Computed values

## Ga₂BN₂P (100) surface (Imm2), 4.8 Å thick film
DFT (r2SCAN) results
electron affinity (EA): 4.4 eV

## Au₅Ag₂Cu (C2/m), neutral vacancy on the gold sublattice (next to 8 Au and 4 Cu), relative to the pure elements, supercell of 32 atoms
hybrid DFT (HSE06) results
remark: doubtful: it includes the strain energy of another functional's geometry
ΔE_f: 0.7 eV

## dicalcium nitride (R-3m)
HSE12 results
density of states within about 0.4 eV of the Fermi energy: 0.203 states/eV per atom

## IrNi (10-10) surface (R-3m), 4.6 Å thick film
r2SCAN+rVV10 results
remark: doubtful: it includes the strain energy of another functional's geometry
surface energy: 3.1 J/m2

## TaMn₂Ge (110) surface (Fm-3m), 10.4 Å thick film
DFT-LDA results
remark: doubtful: it includes the strain energy of another functional's geometry
surface energy: 2.6 J/m2

## HfCu4Zn4 (I4/mmm), (110) surface, 11.9 Å film
HSE12 results
remark: doubtful: it includes the strain energy of another functional's geometry
surface energy: 1.2 J/m2

## cesium plutonyl chloride (C2/m), nitrogen incorporated on the oxygen sublattice, 12.5% N-doped
DFT (r2SCAN) results
remark: doubtful: the cells may be in different spin or electronic states, so their differences needn't come from the stated change
calculated max. energy gap near E_F: 0.891 eV
calculated HOMO-LUMO gap: 0.891 eV

## MgRhPdZn (110) surface (F-43m), 8.6 Å thick film
DFT (r2SCAN) results
average distance from each atom to its closest neighbor: 2.595 Å
geometric slab thickness excluding atomic radii: 6.863 Å
separation of the closest pair of atoms: 2.561 Å

## cobalt distannide (I4/mcm), chromium incorporated on the cobalt sublattice, on 1 of 8 sublattice sites
DFT (r2SCAN) results
remark: doubtful
spin polarisation in the vicinity of the Fermi level: -4.59 %
net spin magnetic moment per cell: 2.572 μB
maximum atom-resolved spin moment: 3.231 μB

## Pt₃Ag₃Te₈ (R-3m), phosphorus incorporated on the tellurium sublattice (next to 1 Ag and 3 Pt), on 1 of 16 sublattice sites
r2SCAN-L results
density of states within about 0.4 eV of the Fermi energy: 0.512 states/eV per atom

## W₂Mo₅ (I4/mmm), neutral vacancy on the molybdenum sublattice (next to 4 Mo and 4 W), 35-atom supercell, W-rich conditions
DFT (PBEsol) results
ΔE_f: 3.3 eV

## Sb2Ga2STeSe4 (Cm)
PET-MAD-S 1.6 (machine-learned potential) results
remark: doubtful: it includes the strain energy of another functional's geometry
mixing enthalpy with respect to Cm Sb₂Ga₂SSe₅ and Cm Sb₂Ga₂STe₅: 8.326 meV per atom

## NaCl-type dysprosium monosulfide (110) surface, 7.8 Å thick film
DFT (PBEsol) results
remark: not the ground state; doubtful: the run may have ended in a false, metastable or unconverged electronic or spin state
surface energy: 1.2 J/m2

## Zr₃Fe₂Rh (101) surface (P4/mmm), 12.0 Å thick film
hybrid DFT (HSE06) results
remark: doubtful: it includes the strain energy of another functional's geometry
surface energy: 1.8 J/m2

## Hf₂ScRu₄In (P2/m)
PET-OMat-S (machine-learned potential) results
formation energy per atom: -0.6 eV per atom

## Pt₃Cu₂ (R-3m), neutral vacancy on the copper sublattice, 35-atom supercell, Cu-rich conditions
DFT (r2SCAN) results
ΔE_f: 1.2 eV

## BaAu₂SiSe₄ (I222), neutral vacancy on the barium sublattice, supercell of 32 atoms
DFT (r2SCAN) results
mean radial displacement of the defect's first coordination shell (positive outward): 0.027 Å
maximum atomic displacement in the host lattice: 0.108 Å

## SrAu₂Al₂ (100) surface (P4/nmm), 8.9 Å thick film
DFT (r2SCAN) results
surface energy: 1.0 J/m2

## U₂RhC₂ (I4/mmm), silicon incorporated on the carbon sublattice, on 1 of 10 sublattice sites
DFT (PBEsol) results
unit-cell parameter a: 3.462 Å
unit cell dimension c: 12.41 Å
average nearest-neighbor distance at the 6-coordinate dopant site: 2.590 Å
ΔV/V (per-atom volumes): 3.255 %

## ScZr₃Zn₈ (P3m1), neutral vacancy on the zirconium sublattice (next to 1 Sc, 12 Zn and 3 Zr), supercell of 36 atoms
SG4 results
density of states within about 0.4 eV of the Fermi energy: 0.874 states/eV per atom

## Pt3Se4Te2 (R3), As substituting for Te (site 2 of 2), 1 in 8
rev-vdW-DF2 results
substitution energy: 0.0 eV

## Ca₃ZrPd₄ (110) surface (P4/mmm), 9.6 Å thick film
hybrid DFT (HSE06) results
remark: doubtful: it includes the strain energy of another functional's geometry
surface energy: 0.8 J/m2

## HfVGe (100) surface (P4/nmm), 3.7 Å thick film
rev-vdW-DF2 results
remark: doubtful: it includes the strain energy of another functional's geometry
surface energy: 2.5 J/m2

## Ti₃AlC (R-3m)
SG4 results
density of states within about 0.4 eV of the Fermi energy: 0.690 states/eV per atom